Simulation summary

Q: What does HISS give for CrCoCu2O4 (C2/m, no. 12) (+1.2% isotropic strain within the (001) plane)?
A: The net magnetic moment μ is 0.00 μ_B/atom.

Q: What does r2SCAN+D3(BJ)-ATM give for RuRb4O4 (C2/m, no. 12)?
A: The net magnetic moment μ is 0.22 μ_B/atom.

Task: estimate the HISS result for CoNi (Pm-3m, no. 221).
Answer: net magnetic moment μ 1.35 μ_B/atom
Experimentally, CoNi (Fm-3m) has a saturation moment per atom of 1.2 μB (extrapolated to 0 K and infinite field, magnetic induction).

Q: What does DFT-HSE06 give for InVAsF6 (P3, no. 143) (same cell size and shape as VInSbF6) (remark: doubtful: it relaxed to a cell whose proportions differ from the given one's by over 8%)?
A: The net magnetic moment μ is 0.33 μ_B/atom.

Q: What does DFT-r2SCAN give for FeZr3O (Pm-3m, no. 221) (same cell size and shape as Zr3TiO)?
A: The net magnetic moment μ is 0.51 μ_B/atom.

Task: estimate the DFT-r2SCAN result for CuCrTe4 (P2/m, no. 10) (-1.5% isotropic strain within the (100) plane).
Answer: net magnetic moment μ 0.48 μ_B/atom

Q: What does SOGGA give for Al3Ni2Mn (P4/mmm, no. 123)?
A: The net magnetic moment μ is 0.34 μ_B/atom.

Task: estimate the mBEEF result for FeNb3 (Fm-3m, no. 225) (same cell size and shape as Nb3Ru).
Answer: net magnetic moment μ 0.33 μ_B/atom

Q: What does vdW-DF give for TaVPt6 (Cmmm) (+1.6% biaxial strain in the (001) plane)?
A: The net magnetic moment μ is 0.12 μ_B/atom.

Q: What does HSE03 give for In3Cu2TiZr2 (Amm2, no. 38)?
A: The net magnetic moment μ is 0.09 μ_B/atom.

Task: estimate the DFT (LDA) result for NiCN2 (R-3m, no. 166) (-1.5% isotropic strain within the (0001) plane).
Answer: net magnetic moment μ 0.00 μ_B/atom

Q: What does DFT-PBEsol give for FeSr2O3 (Immm, no. 71)?
A: The net magnetic moment μ is 0.43 μ_B/atom.

Q: What does BEEF-vdW give for Co4Si (I4/m, no. 87)?
A: The net magnetic moment μ is 0.96 μ_B/atom.

Q: What does WC give for BiRu2Mn (Fm-3m, no. 225) (same cell size and shape as MnRu2Sb)?
A: The net magnetic moment μ is 1.01 μ_B/atom.

Q: What does DFT-PBEsol give for Sn2PbFe3 (P6/mmm, no. 191) (remark: not the ground state)?
A: The net magnetic moment μ is 0.93 μ_B/atom.

Task: estimate the PBEsol+U result for Co2BaF6 (P-31m, no. 162) (+0.8% uniaxial deformation along [11-20]).
Answer: net magnetic moment μ 0.67 μ_B/atom

Q: What does r2SCAN+rVV10 give for Co4AlIn2Ge (Pmmm) (+3% biaxial strain in the (001) plane)?
A: The net magnetic moment μ is 0.37 μ_B/atom.

Task: estimate the TASK result for CoPtF6 (R-3).
Answer: net magnetic moment μ 0.38 μ_B/atom

Task: estimate the HISS result for Fe8B3C (P422).
Answer: net magnetic moment μ 1.88 μ_B/atom

Q: What does DFT-PBEsol give for Pt3Ni2In (P4/mmm) (on the lattice of Pt3Ni2Au)?
A: The net magnetic moment μ is 0.29 μ_B/atom.

Task: estimate the r2SCAN+rVV10 result for MoTlLiF6 (P312, no. 149).
Answer: net magnetic moment μ 0.22 μ_B/atom

Task: estimate the DFT-PBEsol result for RhTi3 (Fm-3m, no. 225) (remark: not the ground state).
Answer: net magnetic moment μ 0.13 μ_B/atom

Task: estimate the vdW-DF2 result for RuSrBa2O6 (I4/m, no. 87) (-1.5% isotropic strain within the (001) plane) (remark: not the ground state).
Answer: net magnetic moment μ 0.20 μ_B/atom

Q: What does DFT-HSE06 give for Sn2Mn2Ca (I4/mmm, no. 139) (same cell size and shape as BaMn2Sn2)?
A: The net magnetic moment μ is 0.00 μ_B/atom.